crystal; system; theory; remark; result
Sb-substituted cubic SrTiO3 (Pm-3m) ([Sb] = 1.0×10²¹ cm⁻³, 6.25% of Ti sites); periodic array of neutral dopants, at the undoped r2SCAN lattice, no spin-orbit coupling; TASK on r2SCAN geometries; "not checked against measurements; forms that distort the whole host were lower"; "band velocity relative to the undoped band's (corrected for the array's band folding, at the Fermi surface) 0.96; spectral weight kept by the unfolded band (at the Fermi surface) 85 %; share of the band on Sb (at the Fermi surface) 0.2 %; share of the band on the replaced atom before doping (at the Fermi surface) 6.1 %"
InP:Al (F-43m, N_Al = 6.1×10²⁰ cm⁻³, 3.12% of In sites); periodic array of neutral dopants, at the undoped r2SCAN+rVV10 lattice, no spin-orbit coupling; LAK on r2SCAN geometries; not checked against measurements; "band velocity relative to the undoped band's (corrected for the array's band folding, conduction band, at the level that one electron per dopant would reach) 0.99; spectral weight kept by the unfolded band (conduction band, at the level that one electron per dopant would reach) 99 %; share of the band on Al (conduction band, at the level that one electron per dopant would reach) 1.0 %; share of the band on the replaced atom before doping (conduction band, at the level that one electron per dopant would reach) 1.9 %"
GaSb:Si (F-43m, N_Si = 2.7×10²⁰ cm⁻³, 1.56% of Ga sites); periodic array of neutral dopants, at the undoped r2SCAN+rVV10 lattice, no spin-orbit coupling; r2SCAN meta-GGA; not checked against measurements; "band velocity relative to the undoped band's (corrected for the array's band folding, at the Fermi surface) 0.96; spectral weight kept by the unfolded band (at the Fermi surface) 97 %; share of the band on Si (at the Fermi surface) 4.5 %; share of the band on the replaced atom before doping (at the Fermi surface) 0.8 %"
AlSb:Mg (F-43m, N_Mg = 5.4×10²⁰ cm⁻³, 3.12% of Al sites); periodic array of neutral dopants, at the undoped r2SCAN+rVV10 lattice, no spin-orbit coupling; LAK on r2SCAN geometries; not checked against measurements; "band velocity relative to the undoped band's (corrected for the array's band folding, at the Fermi surface) 0.96; spectral weight kept by the unfolded band (at the Fermi surface) 90 %; share of the band on Mg (at the Fermi surface) 0.7 %; share of the band on the replaced atom before doping (at the Fermi surface) 0.5 %"